Calculated properties

We ran r2SCAN+rVV10 on bare diamond(100), with symmetric dimers (2×1) (lateral cell area of 1.01 nm²) (remark: r2SCAN+rVV10's magnetism here may be an artefact) and found that its highest occupied level of the slab's upper half (relative to vacuum) is -5.97 eV and its lowest unoccupied level of the slab's upper half (relative to vacuum) is -4.09 eV.